Simulation summary

SevenNet-l3i5 (machine-learned potential) run on PdNiSi2 (P4mm) (remark: doubtful: it relaxed to a cell whose proportions differ from the given one's by over 8%; without LO-TO splitting) finished: highest phonon wavenumber at q = 0 (without LO–TO splitting) = 441 cm^-1
PBEsol run on PbB2HfO6 (R-3) (remark: without LO-TO splitting) finished: highest phonon wavenumber at q = 0 (without LO–TO splitting) = 1233 cm^-1